## near-interface H interstitial in the o-HfO₂(100)/a-SiO₂ stack, site 4.0 Å deep in the orthorhombic HfO₂ from interface 2, bound to 1 O (charge +1) or to 3 Hf (charge -1)
HSE06 hybrid DFT results
remark: one site in one model; a metastable level; the H stays a proton, with its electrons on the stack's own atoms; this method missed its lab check; includes rebonding
vertical level for charge 0 → +1 above the VBM of orthorhombic HfO₂: 3.89 eV
Franck-Condon relaxation energy in charge state +1 after the vertical transition from 0: 1.33 eV
offset ΔQ of the potential energy minima in the configuration coordinate diagram, +1/0: 3.8 amu^½ Å